Calculated properties

[r2SCAN] AlGa₄N₂P₃ in R3m: calculated density = 4.337 g/cm^3, mean distance to the closest neighbouring atom = 2.129 Å, a-axis length = 3.578 Å, c-axis length = 44.23 Å, mean P-site bond distance (CN = 4) = 2.282 Å
[PBEsol] Ag2CdZn3Ga2S8 in P1, +1.5% uniaxial strain along [010]: calculated bandgap energy = 1.42 eV
[r2SCAN] Cr₃Ta₂C₂N₃ in P3m1, -1.5% (0001) biaxial strain: average DOS within approximately ±0.2 eV of the Fermi level = 0.228 states/eV per atom, ΔE vs. the undeformed cell = 10.26 meV per atom, ⟨σ∥⟩ (tension positive) = -11.73 GPa
[WC] HfTi5Si4 in P4/m: average DOS within approximately ±0.2 eV of the Fermi level = 0.801 states/eV per atom